DFT results

r2SCAN+rVV10 run on (111) BaF2, reaction Ba(NMe2)* + F* + Ga(NMe2)3(g) → Ba(NMe2)2* + GaF(NMe2)2(g) at a top Ba atom (originally bonded to 7 F), A = 1.48 nm² per surface cell (remark: not checked against measurements) finished: energy change on ligand uptake = 1.46 eV
RPBE//r2SCAN+rVV10 run on fluorinated monoclinic HfO2(-111) surface at a F coverage of 18.3 nm⁻², reaction Hf* + F* + Htfac(g) → Hf(tfac)* + HF(g) (tfac = trifluoroacetylacetonate) at a top Hf atom (originally bonded to 6 F; already out on the surface, 6.3 Å from its lattice site), 1.31 nm² cell of a rebuilt version of the surface (remark: not checked against measurements; the surface has many rebuilt forms, and lower ones may exist; the surface is metastable, as it has a lower form) finished: energy change on ligand uptake = 0.55 eV
r2SCAN+rVV10 run on ScF3(100) at its fivefold site, reaction Sc(NMe3)* + NMe3(g) → Sc(NMe3)2* at a top Sc atom (originally bonded to 5 F), 1.62 nm² cell (remark: not checked against measurements; a state may be metastable; includes a rearrangement of the surface) finished: energy change on ligand uptake = 0.34 eV
ωB97M-V//r2SCAN+rVV10 run on clean Sc2O3(111), bixbyite (D5_3) structure, reaction Sc(CH3COO)* + CH3COOH(g) → Sc(CH3COO)2* + H* (on O) at a top Sc atom (originally bonded to 5 O), A = 1.67 nm² per surface cell (remark: not checked against measurements; a state may be metastable) finished: energy change on ligand uptake = -2.26 eV
rev-vdW-DF2//r2SCAN+rVV10 run on amorphous AlF3, reaction Al* + NH3(g) → Al(NH3)* at a top Al atom (originally bonded to 5 F), 1.39 nm² cell (remark: not checked against measurements; a state may be metastable; one site of one small amorphous model) finished: energy change on ligand uptake = -1.30 eV
rev-vdW-DF2//r2SCAN+rVV10 run on (010) YF3, reaction Y(OCH3)* + F* + CH3OH(g) → Y(OCH3)2* + HF(g) at a top Y atom (originally bonded to 8 F), A = 1.66 nm² per surface cell (remark: not checked against measurements) finished: energy change on ligand uptake = 0.49 eV
ωB97M-V//r2SCAN+rVV10 run on GaN(0001) with 0.75 ML Cl (relative to top-layer Ga), reaction GaBr* + Cl* + HBr(g) → GaBr2* + HCl(g) at a top Ga atom (originally bonded to 3 N and 2 Cl), A = 1.05 nm² per surface cell (remark: not checked against measurements; the polar slab has an unscreened field) finished: energy change on ligand uptake = -0.04 eV
rev-vdW-DF2//r2SCAN+rVV10 run on amorphous ZrF4 (a-ZrF4), reaction Zr(NMe2)* + F* + HNMe2(g) → Zr(NMe2)2* + HF(g) at a top Zr atom (originally bonded to 6 F), A = 1.39 nm² per surface cell (remark: not checked against measurements; a state may be metastable; one site of one small amorphous model) finished: energy change on ligand uptake = 1.14 eV
rev-vdW-DF2//r2SCAN+rVV10 run on CoCl2(10-14) with a single extra CoCl2 formula unit, reaction Co* + CH3CN(g) → Co(CH3CN)* at the added Co atom (originally bonded to 4 Cl), A = 1.49 nm² per surface cell (remark: not checked against measurements) finished: energy change on ligand uptake = -1.47 eV
rev-vdW-DF2//r2SCAN+rVV10 run on HfF4(100) with a single extra HfF4 formula unit, reaction Hf(Me2amd)2* + F* + H(Me2amd)(g) → Hf(Me2amd)3* + HF(g) (Me2amd = N,N'-dimethylacetamidinate) at the added Hf atom (originally bonded to 6 F), A = 1.52 nm² per surface cell (remark: not checked against measurements; a state may be metastable) finished: energy change on ligand uptake = 0.32 eV
ωB97M-V//r2SCAN+rVV10 run on CuCl(110), reaction Cu* + Cl* + H2(g) → CuH* + HCl(g) at a top Cu atom (originally bonded to 3 Cl), 1.60 nm² cell (remark: not checked against measurements; the whole slab distorted, so it may not be the real surface) finished: energy change on ligand uptake = 0.47 eV
ωB97M-V//r2SCAN+rVV10 run on GaF3(01-12) at its fivefold site, reaction Ga* + CH3CN(g) → Ga(CH3CN)* at a top Ga atom (originally bonded to 5 F), 2.01 nm² cell (remark: not checked against measurements) finished: energy change on ligand uptake = -1.83 eV
r2SCAN+rVV10 run on bare MgO(100), reaction MgCl2(THF)* + THF(g) → MgCl2(THF)2* at a top Mg atom (originally bonded to 5 O), 1.41 nm² cell (remark: not checked against measurements; a state may be metastable) finished: energy change on ligand uptake = -0.33 eV
ωB97M-V//r2SCAN+rVV10 run on (110) ZnF2, reaction Zn* + F* + CF3COOH(g) → Zn(CF3COO)* + HF(g) at a top Zn atom (originally bonded to 5 F), A = 1.65 nm² per surface cell (remark: not checked against measurements) finished: energy change on ligand uptake = -0.67 eV
HSE06-D3(BJ)//r2SCAN+rVV10 run on (01-12) CrF3 at the fivefold site, reaction Cr* + F* + Al(CH3)3(g) → Cr(CH3)* + AlF(CH3)2(g) at a top Cr atom (originally bonded to 5 F), A = 1.27 nm² per surface cell (remark: not checked against measurements) finished: energy change on ligand uptake = -0.13 eV
r2SCAN+rVV10 run on (10-10) LaCl3, reaction La* + SMe2(g) → La(SMe2)* at a top La atom (originally bonded to 8 Cl), A = 1.96 nm² per surface cell (remark: not checked against measurements) finished: energy change on ligand uptake = -1.02 eV
rev-vdW-DF2//r2SCAN+rVV10 run on (01-12) InF3, reaction In(tfac)* + F* + Htfac(g) → In(tfac)2* + HF(g) (tfac = trifluoroacetylacetonate) at a top In atom (originally bonded to 6 F), A = 1.17 nm² per surface cell (remark: not checked against measurements; a state may be metastable) finished: energy change on ligand uptake = 0.25 eV
r2SCAN+rVV10 run on (10-14) MnCl2, reaction Mn(CF3COO)* + Cl* + CF3COOH(g) → Mn(CF3COO)2* + HCl(g) at a top Mn atom (originally bonded to 5 Cl), A = 1.58 nm² per surface cell (remark: not checked against measurements) finished: energy change on ligand uptake = 0.12 eV
rev-vdW-DF2//r2SCAN+rVV10 run on amorphous HfOF2 (a-HfOF2), reaction Hf(acac)* + F* + Sn(acac)2(g) → Hf(acac)2* + SnF(acac)(g) at a top Hf atom (originally bonded to 6 F), A = 1.39 nm² per surface cell (remark: not checked against measurements; a state may be metastable; one site of one small amorphous model) finished: energy change on ligand uptake = -0.40 eV
ωB97M-V//r2SCAN+rVV10 run on MgF2(110), reaction Mg* + F* + CF3COOH(g) → Mg(CF3COO)* + HF(g) at a top Mg atom (originally bonded to 5 F), 1.58 nm² cell (remark: not checked against measurements) finished: energy change on ligand uptake = -0.50 eV
HSE06-D3(BJ)//r2SCAN+rVV10 run on clean Y2O3(111), bixbyite (D5_3) structure, reaction YCl3* + CH3CN(g) → YCl3(CH3CN)* at a top Y atom (originally bonded to 5 O), A = 1.94 nm² per surface cell (remark: not checked against measurements; a state may be metastable) finished: energy change on ligand uptake = 0.01 eV
r2SCAN+rVV10 run on clean In2O3(111), bixbyite (D5_3) structure, reaction InCl3(PMe3)* + PMe3(g) → InCl3(PMe3)2* at a top In atom (originally bonded to 5 O), A = 1.78 nm² per surface cell (remark: not checked against measurements; a state may be metastable) finished: energy change on ligand uptake = -0.95 eV
r2SCAN+rVV10 run on (110) NiF2, reaction Ni* + PMe3(g) → Ni(PMe3)* at a top Ni atom (originally bonded to 5 F), A = 1.20 nm² per surface cell (remark: not checked against measurements) finished: energy change on ligand uptake = -2.27 eV
RPBE//r2SCAN+rVV10 run on fluorinated α-Al2O3(0001) with 10.2 F/nm², reaction Al(acnac)2* + F* + Hacnac(g) → Al(acnac)3* + HF(g) (acnac = 4-iminopent-2-en-2-olate) at a top Al atom (originally bonded to 3 F and 3 O), 1.37 nm² cell of a rebuilt version of the surface (remark: not checked against measurements; a state may be metastable; crowded by its periodic images; the surface has many rebuilt forms, and lower ones may exist) finished: energy change on ligand uptake = 2.05 eV
r2SCAN+rVV10 run on a-SiO2 with free OH at 1.4 per nm², reaction Si(OiPr)* + iPrOH(g) → Si(OiPr)2* + H* (on O) at a top Si atom (originally bonded to 4 O), A = 1.45 nm² per surface cell (remark: not checked against measurements; a state may be metastable; another Si also takes a fifth neighbour, which the equation doesn't show; one patch of a glass that a learned potential made; the site is in a strained three-membered ring; the surface is metastable, as it has a lower form) finished: energy change on ligand uptake = -0.86 eV
RPBE//r2SCAN+rVV10 run on (-111) HfF4, reaction Hf* + F* + Zn(C2H5)2(g) → Hf(C2H5)* + ZnF(C2H5)(g) at a top Hf atom (originally bonded to 6 F), A = 1.78 nm² per surface cell (remark: not checked against measurements) finished: energy change on ligand uptake = 1.48 eV